Simulation summary

Q: What does ωB97M-V//PBE0-D3(BJ) give for the gas-phase reaction V(nPr)4 → V(nPr)3 + nPr?
A: The bond dissociation enthalpy at 298 K is 183.7 kJ/mol, the Gibbs energy of reaction at 298 K and 1 bar is 128 kJ/mol, the Gibbs energy of reaction at 500 K and 1 bar is 87 kJ/mol and the Gibbs energy of reaction at 700 K and 1 bar is 46 kJ/mol.

Task: estimate the PBE0-D3(BJ) result for the gas-phase reaction GaH2(OEt) → GaH(OEt) + H (remark: not checked against measurements).
Answer: bond dissociation enthalpy at 298 K 318.1 kJ/mol and reaction entropy at 298 K and 1 bar 119 J/(mol K)

Task: estimate the CCSD(T)//PBE0-D3(BJ) result for the gas-phase reaction Hf(OH)2 → Hf(OH) + OH (remark: not checked against measurements; spin-orbit coupling is treated only roughly).
Answer: bond dissociation enthalpy at 298 K 564.2 kJ/mol

Q: What does CCSD(T)//PBE0-D3(BJ) give for the gas-phase reaction PH2(hmds) → PH2 + hmds (hmds: bis(trimethylsilyl)amido) (remark: not checked against measurements)?
A: The bond dissociation enthalpy at 298 K is 334.1 kJ/mol.

Q: What does ωB97M-V//PBE0-D3(BJ) give for the gas-phase reaction InH2(SiH3) → InH2 + SiH3 (remark: not checked against measurements)?
A: The bond dissociation enthalpy at 298 K is 266.2 kJ/mol, the Gibbs energy of reaction at 298 K and 1 bar is 230 kJ/mol, the Gibbs energy of reaction at 500 K and 1 bar is 204 kJ/mol and the Gibbs energy of reaction at 700 K and 1 bar is 179 kJ/mol.

Q: What does ωB97M-V//PBE0-D3(BJ) give for the gas-phase reaction Mo(C2H4)(CO)5 → Mo(CO)5 + C2H4 (remark: this method missed its lab check)?
A: The bond dissociation enthalpy at 298 K is 118.2 kJ/mol, the Gibbs energy of reaction at 298 K and 1 bar is 71 kJ/mol, the Gibbs energy of reaction at 500 K and 1 bar is 39 kJ/mol and the Gibbs energy of reaction at 700 K and 1 bar is 7 kJ/mol.

Task: estimate the ωB97M-V//PBE0-D3(BJ) result for the gas-phase reaction AlH3(NH3) → AlH3 + NH3 (remark: this method missed its lab check).
Answer: bond dissociation enthalpy at 298 K 112.7 kJ/mol, Gibbs energy of reaction at 298 K and 1 bar 74 kJ/mol, Gibbs energy of reaction at 500 K and 1 bar 48 kJ/mol and Gibbs energy of reaction at 700 K and 1 bar 22 kJ/mol

Task: estimate the r²SCAN-D4//PBE0-D3(BJ) result for the gas-phase reaction SiH3(NiPr2) → SiH2(NiPr2) + H.
Answer: bond dissociation enthalpy at 298 K 350.9 kJ/mol

Task: estimate the ωB97M(2)//PBE0-D3(BJ) result for the gas-phase reaction ReCp(CO)2(thf) → ReCp(CO)(thf) + CO (thf: tetrahydrofuran) (remark: not checked against measurements).
Answer: bond dissociation enthalpy at 298 K 249.9 kJ/mol

Q: What does PBE0-D3(BJ) give for the gas-phase reaction InCpCl2 → InCpCl + Cl (remark: not checked against measurements)?
A: The bond dissociation enthalpy at 298 K is 354.0 kJ/mol and the reaction entropy at 298 K and 1 bar is 140 J/(mol K).

Q: What does PBE0-D3(BJ) give for the gas-phase reaction InMe2(CF3) → InMe(CF3) + Me (remark: not checked against measurements)?
A: The bond dissociation enthalpy at 298 K is 258.1 kJ/mol and the reaction entropy at 298 K and 1 bar is 139 J/(mol K).

Task: estimate the ωB97M(2)//PBE0-D3(BJ) result for the gas-phase reaction B(iPr)3 → B(iPr)2 + iPr (remark: not checked against measurements).
Answer: bond dissociation enthalpy at 298 K 406.9 kJ/mol

Q: What does CCSD(T)//PBE0-D3(BJ) give for the gas-phase reaction Si(NH2)3(NMe2) → Si(NH2)3 + NMe2 (remark: not checked against measurements)?
A: The bond dissociation enthalpy at 298 K is 421.4 kJ/mol.

Task: estimate the PBE0-D3(BJ) result for the gas-phase reaction WF5(OiPr) → WF5 + OiPr (remark: not checked against measurements).
Answer: bond dissociation enthalpy at 298 K 379.8 kJ/mol and reaction entropy at 298 K and 1 bar 197 J/(mol K)

Q: What does PBE0-D3(BJ) give for the gas-phase reaction SiCl4(thf) → SiCl4 + THF (thf: tetrahydrofuran) (remark: not checked against measurements; a ligand is only loosely held)?
A: The bond dissociation enthalpy at 298 K is 12.9 kJ/mol and the reaction entropy at 298 K and 1 bar is 135 J/(mol K).

Task: estimate the ωB97M(2)//PBE0-D3(BJ) result for the gas-phase reaction Ta(NtBu)H3 → Ta(NtBu)H2 + H (remark: not checked against measurements).
Answer: bond dissociation enthalpy at 298 K 338.0 kJ/mol